Simulation summary

compound & symmetry & system & functional & remark & result \\
\hline
ZrOsSi & Pnma & after r2SCAN structural relaxation, unit cell with b < a < c & PBEsol + Boltzmann transport with a constant mean free path & the same calculation in r2SCAN missed its lab check; it has a gap, or nearly one, in some functional, so may be no metal & apparent carrier density 1/(e·abs(⟨RH⟩)) at 295 K 0.326 ×10²² cm⁻³; Hall mobility at 295 K normalized to a 1 nm mean free path 2.63 cm² V⁻¹ s⁻¹ \\
HfAg & P4/nmm & r2SCAN-relaxed structure & LAK + Boltzmann transport with a constant mean free path & the same calculation in r2SCAN missed its lab check & apparent carrier density 1/(e·abs(⟨RH⟩)) at 295 K 4.52 ×10²² cm⁻³; Hall mobility at 295 K normalized to a 1 nm mean free path 0.945 cm² V⁻¹ s⁻¹ \\
YRu₂P₂ & I4/mmm & r2SCAN-relaxed structure & HSE06 + Boltzmann transport with a constant mean free path & the same calculation in r2SCAN missed its lab check & apparent carrier density 1/(e·abs(⟨RH⟩)) at 295 K 2.04 ×10²² cm⁻³; Hall mobility at 295 K normalized to a 1 nm mean free path 1.79 cm² V⁻¹ s⁻¹ \\
PdSn₃ & Cmce & r²SCAN geometry, b < c < a setting & r²SCAN + Boltzmann transport with a constant mean free path & this method missed its lab check; the bands' parts of the mean Hall coefficient nearly cancel, so unequal scattering could change even its sign & apparent carrier density 1/(e·abs(⟨RH⟩)) at 295 K 4.46 ×10²² cm⁻³; Hall mobility at 295 K normalized to a 1 nm mean free path 0.752 cm² V⁻¹ s⁻¹ \\
AuTe₂Cl & Cmcm & structure optimized with r2SCAN, axes chosen so that b > c > a & r²SCAN + SOC + Boltzmann transport with a constant mean free path & the same calculation in r2SCAN missed its lab check; without dispersion, so weakly bound layers or chains may lie too far apart; its Fermi surface is small, so slight doping could change this greatly; so anisotropic that a polycrystal's value can lie far from the mean; numerically unsure, as it hardly conducts in one direction & apparent carrier density 1/(e·abs(⟨RH⟩)) at 295 K 0.0368 ×10²² cm⁻³ \\
elemental mercury & P6/mmm & r2SCAN-relaxed structure & r²SCAN + SOC + Boltzmann transport with a constant mean free path & the same calculation in r2SCAN missed its lab check; the lattice has imaginary phonons at 295 K in one or more functionals & apparent carrier density 1/(e·abs(⟨RH⟩)) at 295 K 0.550 ×10²² cm⁻³; Hall mobility at 295 K normalized to a 1 nm mean free path 3.85 cm² V⁻¹ s⁻¹ \\
AlB2-type HfB2 & P6/mmm & r2SCAN structure & r²SCAN + SOC + Boltzmann transport with a constant mean free path & the same calculation in r2SCAN missed its lab check & apparent carrier density 1/(e·abs(⟨RH⟩)) at 295 K 0.393 ×10²² cm⁻³; Hall mobility at 295 K normalized to a 1 nm mean free path 7.02 cm² V⁻¹ s⁻¹ \\
Zr5CuSn3 & P63/mcm & r2SCAN structure & r²SCAN + Boltzmann transport with a constant mean free path & this method missed its lab check; may not be converged; the bands' parts of the mean Hall coefficient nearly cancel, so unequal scattering could change even its sign; so anisotropic that a polycrystal's value can lie far from the mean & apparent carrier density 1/(e·abs(⟨RH⟩)) at 295 K 4.39 ×10²² cm⁻³; Hall mobility at 295 K normalized to a 1 nm mean free path 0.696 cm² V⁻¹ s⁻¹ \\
MgZn2-type BaMg₂ & - & r2SCAN-relaxed structure & LAK + Boltzmann transport with a constant mean free path & the same calculation in r2SCAN missed its lab check; so anisotropic that a polycrystal's value can lie far from the mean & apparent carrier density 1/(e·abs(⟨RH⟩)) at 295 K 0.913 ×10²² cm⁻³; Hall mobility at 295 K normalized to a 1 nm mean free path 2.90 cm² V⁻¹ s⁻¹ \\
LuRu3B2 & P6/mmm & r2SCAN structure & HSE06 + Boltzmann transport with a constant mean free path & the same calculation in r2SCAN missed its lab check & apparent carrier density 1/(e·abs(⟨RH⟩)) at 295 K 4.62 ×10²² cm⁻³; Hall mobility at 295 K normalized to a 1 nm mean free path 1.31 cm² V⁻¹ s⁻¹ \\
Ca5Pb3 & P63/mcm & r2SCAN structure & LAK + Boltzmann transport with a constant mean free path & the same calculation in r2SCAN missed its lab check; so anisotropic that a polycrystal's value can lie far from the mean & apparent carrier density 1/(e·abs(⟨RH⟩)) at 295 K 0.556 ×10²² cm⁻³; Hall mobility at 295 K normalized to a 1 nm mean free path 3.29 cm² V⁻¹ s⁻¹ \\
TaNiTe₂ & Pmna & r2SCAN-optimized geometry, lattice parameters a > b > c & HSE06 + Boltzmann transport with a constant mean free path & the same calculation in r2SCAN missed its lab check; without dispersion, so weakly bound layers or chains may lie too far apart; so anisotropic that a polycrystal's value can lie far from the mean & apparent carrier density 1/(e·abs(⟨RH⟩)) at 295 K 0.726 ×10²² cm⁻³; Hall mobility at 295 K normalized to a 1 nm mean free path 2.12 cm² V⁻¹ s⁻¹ \\
LuIrSn & P6̄2m & r2SCAN-relaxed structure & r²SCAN + SOC + Boltzmann transport with a constant mean free path & the same calculation in r2SCAN missed its lab check; so anisotropic that a polycrystal's value can lie far from the mean & apparent carrier density 1/(e·abs(⟨RH⟩)) at 295 K 1.70 ×10²² cm⁻³; Hall mobility at 295 K normalized to a 1 nm mean free path 1.89 cm² V⁻¹ s⁻¹ \\
9R lithium metal & R3̄m & r2SCAN-relaxed structure & LAK + Boltzmann transport with a constant mean free path & the same calculation in r2SCAN missed its lab check & apparent carrier density 1/(e·abs(⟨RH⟩)) at 295 K 6.54 ×10²² cm⁻³; Hall mobility at 295 K normalized to a 1 nm mean free path 0.965 cm² V⁻¹ s⁻¹ \\
dibarium nitride & R3̄m & r2SCAN-relaxed structure & r²SCAN + SOC + Boltzmann transport with a constant mean free path & the same calculation in r2SCAN missed its lab check; without dispersion, so weakly bound layers or chains may lie too far apart; so anisotropic that a polycrystal's value can lie far from the mean & apparent carrier density 1/(e·abs(⟨RH⟩)) at 295 K 0.488 ×10²² cm⁻³; Hall mobility at 295 K normalized to a 1 nm mean free path 3.26 cm² V⁻¹ s⁻¹ \\
La₂Ni₅B₄ & C2/m & r²SCAN geometry, b < c < a setting & HSE06 + Boltzmann transport with a constant mean free path & the same calculation in r2SCAN missed its lab check; so anisotropic that a polycrystal's value can lie far from the mean & apparent carrier density 1/(e·abs(⟨RH⟩)) at 295 K 3.35 ×10²² cm⁻³; Hall mobility at 295 K normalized to a 1 nm mean free path 0.712 cm² V⁻¹ s⁻¹ \\